## Ti16Ca15O48 in Pm, spin polarization neglected
DFT (r2SCAN) results
ΔH_f: -3.36 eV/atom

## LaPtGe in I41md, (110) surface
DFT (r2SCAN) results
specific surface energy: 1.07 J/m^2

## MgCdGe2P4 in I-4, carriers: electrons
hybrid DFT (HSE06) results
HSE06 electron effective mass along the lightest direction: 0.34 m0
HSE06 electron effective mass along the heaviest direction: 0.38 m0
assured DOS mass m_d* for electrons from HSE06: 0.46 m0
HSE06 Fermi surface complexity factor for electrons: 3
assured electron complexity factor (HSE06): 1.6
HSE06 minimum direct CB1–CB2 splitting near the CBM: 0.04 eV

## Fe2Co3 in I4/mmm
the RPA on formation and cohesion (on r2SCAN's orbitals) results
cohesive energy E_coh from ACFDT-RPA: 4.31 eV/atom

## Mo2Ti3Si3 in P63/mcm
r2SCAN+rVV10 results
D_calc: 5.83 g/cc
ΔE vs. competing phases: 39 meV atom⁻¹
crystal binding energy relative to isolated atoms: 5.84 eV/atom
N(E_F): 0.43 per eV per atom

## Ti8NH2 in P-3m1
DFT (r2SCAN) results
remark: the magnetic order is undecided
largest site-resolved magnetic moment: 0.14 μ_B
spontaneous magnetization: 0.04 T
magnitude of the spin polarisation of the Fermi-level density of states: 10 %
energetic preference for ferromagnetism over the lowest-lying alternative ordering: 3 meV per magnetic atom

## wurtzite CdTe in P63mc, (10-10) surface
r2SCAN+rVV10 results
E_vac − E_VBM: 5.54 eV
experimental value: CdTe (F-43m): ionisation energy 5.72 eV

## ThSrP2 in P63/mmc
DFT (r2SCAN) results
lowest antisite pair formation energy: 0.99 eV

## NaMg4P3 in R-3m, interstitial Si
DFT (r2SCAN) results
remark: with the framework broken
E_b of one added Si atom: -2.88 eV

## Zn5Rh6Mn in Cmmm
DFT (r2SCAN) results
ΔH_f: -0.44 eV/atom

## Zr3Zn5 in P4/mmm
r2SCAN+rVV10 results
computed energy band gap: 0.00 eV

## ThLa4N5 in I4/m
DFT (r2SCAN) results
V/N: 18.3 Å3/atom

## ordered ZrSe1.5S1.5 in Pm
optB86b-vdW results
magnetic moment per atom: 0.00 Bohr magnetons per atom

## In3Rh2Li3 in R3m
PET-OMat, on slabs that it relaxed and DFT didn't results
weighted surface energy of the Wulff shape (slabs relaxed by MLIP only): 0.852 J/m^2
percentage of total facet area on the dominant form of the equilibrium habit, from slabs relaxed by a machine-learned force field (MLFF) alone: 33 %
flatness of the Wulff polyhedron from surface slabs optimised solely by an ML potential: 1.03
elongation of the equilibrium crystal shape from slabs relaxed only with a machine-learning interatomic potential: 1
Wulff shape sphericity from slabs relaxed only with a machine-learned potential: 0.94

## Ca3Rh4Sn4 in I-43m, neutral Sn vacancy, Sn-rich
DFT (r2SCAN) results
defect formation energy: 2.60 eV

## Mo2Te3Se in P3m1
rev-vdW-DF2 results
ΔH_f: -0.34 eV/atom

## Y2GaSbO7 in Imma
hybrid DFT (HSE06) results
computed direct band gap: 4.35 eV

## Pt2Ca5Sb in I4/mcm
DFT (r2SCAN) results
D_calc: 5.38 g/cc
ΔE vs. competing phases: 12 meV atom⁻¹
crystal binding energy relative to isolated atoms: 4.01 eV/atom
N(E_F): 0.55 per eV per atom

## ordered Mg0.5Cd0.5SnP2 in I-4
the study of doping limits (r2SCAN, against HSE06's band edges) results
n-type Fermi-level pinning position below the conduction band edge: -0.05 eV
VBM-referenced Fermi energy at the hole-doping limit: 0.51 eV

## W23PdN48 in C222
hybrid DFT (HSE06) results
computed energy band gap: 0.56 eV

## Al5V in P6322
DFT (r2SCAN) results
B_0: 104 GPa

## Ni5Pt7 in C2/m
DFT (r2SCAN) results
ΔH_f: -0.08 eV/atom

## AlGa2N3 in Imm2, neutral gallium vacancy
r2SCAN with the RPA's correction results
V_Ga formation energy (RPA-corrected): 8.12 eV

## TiF3 in C2/c
r2SCAN+U results
largest site-resolved magnetic moment: 0.72 μ_B
spontaneous magnetization: 0.21 T
energetic preference for ferromagnetism over the lowest-lying alternative ordering: 3 meV per magnetic atom